| formula | system | method | remark | result |
|---|---|---|---|---|
| low-density a-InGaZnO4 model with ρ = 5.24 g·cm⁻³ | O atom (bonded to 2 Ga and 1 Zn; 2.74 Å from the defect) at interstitial H (charge -1; as H on metal; nearest metals In at 1.7 Å, Ga at 2.7 Å, Zn at 3.0 Å, Zn at 3.3 Å and Ga at 3.5 Å) | LAK on r2SCAN geometries | such values missed their lab check; a learned potential made the glass; usually not the lowest form at this charge | ¹⁷O quadrupolar coupling constant C_Q 5.24 MHz |
| amorphous ternary oxide containing indium and gallium in a mole ratio of 1 to 2 | O atom (bonded to 1 In and 2 Ga at 1.85 to 2.12 Å), pristine structure from quench run 1 | LAK on r2SCAN geometries | such values missed their lab check; a learned potential made the glass | ¹⁷O quadrupolar coupling constant C_Q 4.19 MHz |
| amorphous indium gallium zinc oxide with an atomic ratio of In:Ga:Zn = 2:1:2 | O atom (bonded to 3 In and 1 Zn; 3.00 Å from the defect) at interstitial H (charge +1; as a hydroxyl; nearest metals Ga at 2.3 Å, Zn at 2.5 Å, In at 2.5 Å, Ga at 2.6 Å and Zn at 2.9 Å) | r²SCAN | such values missed their lab check; a learned potential made the glass | ¹⁷O quadrupolar coupling constant C_Q 1.95 MHz; ηQ 0.67 |
| amorphous ternary oxide containing gallium and zinc in a mole ratio of 2 to 1 | O atom (bonded to 3 Ga; 3.95 Å from the defect) at interstitial H (charge -1; as a hydroxyl; nearest metals Zn at 2.6 Å, Zn at 2.6 Å, Zn at 2.6 Å, Zn at 2.7 Å and Zn at 2.7 Å) | HSE06 on r2SCAN geometries | such values missed their lab check; a learned potential made the glass; metals trap two of the electrons, and in HSE06 such forms are almost never as stable as charge +1; includes a lasting rearrangement of the glass | ¹⁷O quadrupolar coupling constant C_Q 4.88 MHz |
| amorphous ternary oxide containing indium and zinc in a mole ratio of 5 to 1 | O atom (bonded to 4 In; 2.77 Å from the defect) at interstitial H (charge +1; as a hydroxyl; nearest metals In at 2.5 Å, In at 2.7 Å, In at 2.8 Å, In at 2.8 Å and In at 2.9 Å) | r²SCAN | such values missed their lab check; a learned potential made the glass | ¹⁷O quadrupolar coupling constant C_Q -2.03 MHz; ηQ 0.59 |
| amorphous In-Ga-Zn oxide (In:Ga:Zn = 3:1:2) | O atom (bonded to 1 Ga and 2 Zn at 1.81 to 1.90 Å), defect-free, quenched sample 7 | LAK on r2SCAN geometries | such values missed their lab check; a learned potential made the glass | ¹⁷O quadrupolar coupling constant C_Q 5.04 MHz |
| amorphous indium gallium zinc oxide with an atomic ratio of In:Ga:Zn = 3:1:1 | O atom (bonded to 3 In and 1 Ga; 2.81 Å from the defect) at an O vacancy (charge 0; the missing O was bonded to 3 In and 1 Ga; nearest metals In at 2.1 Å, In at 2.1 Å, Ga at 2.2 Å, In at 2.4 Å and In at 2.6 Å) | r²SCAN | such values missed their lab check; a learned potential made the glass; it may ionize in a larger cell; the sign means little, as η is near 1 | ¹⁷O quadrupolar coupling constant C_Q -3.31 MHz; ηQ 0.94 |
| amorphous form of In2O3 | O atom (bonded to 4 In at 2.05 to 2.28 Å), pristine structure from quench run 2 | r²SCAN | such values missed their lab check; a learned potential made the glass | ¹⁷O quadrupolar coupling constant C_Q -2.25 MHz; ηQ 0.03 |
| amorphous ternary oxide containing indium and zinc in a mole ratio of 1 to 1 | O atom (neighbours In at 2.03 Å (which has 5 O), In at 2.07 Å (6 O), In at 2.14 Å (6 O); 3.11 Å from the defect) at an O vacancy holding one H (charge +1; as H on metal; the missing O was bonded to 3 In and 1 Zn; nearest metals In at 2.0 Å, In at 2.3 Å, In at 2.5 Å, Zn at 2.6 Å and Zn at 2.6 Å) | HSE06 on r2SCAN geometries | such values missed their lab check; a learned potential made the glass | ¹⁷O quadrupolar coupling constant C_Q 5.63 MHz; ηQ 0.53 |
| amorphous indium gallium zinc oxide with an atomic ratio of In:Ga:Zn = 5:1:3 | O atom (bonded to 3 In and 1 Ga at 1.88 to 2.25 Å), pristine structure from quench run 2 | HSE06 on r2SCAN geometries | such values missed their lab check; a learned potential made the glass | ¹⁷O quadrupolar coupling constant C_Q 2.38 MHz |
| amorphous ternary oxide containing indium and zinc in a mole ratio of 1 to 3 | O atom (bonded to 1 In and 3 Zn; 1.89 Å from the defect) at an O vacancy (charge +2; the missing O was bonded to 1 In and 3 Zn; nearest metals Zn at 2.0 Å, Zn at 2.3 Å, In at 2.6 Å, Zn at 2.7 Å and Zn at 3.3 Å) | HSE06 on r2SCAN geometries | such values missed their lab check; a learned potential made the glass | ¹⁷O quadrupolar coupling constant C_Q 2.32 MHz |
| amorphous indium gallium zinc oxide with an atomic ratio of In:Ga:Zn = 1:1:2 | O atom (bonded to 2 Ga and 2 Zn at 1.89 to 2.09 Å), pristine structure from quench run 6 | HSE06 on r2SCAN geometries | such values missed their lab check; a learned potential made the glass | ¹⁷O quadrupolar coupling constant C_Q 2.26 MHz |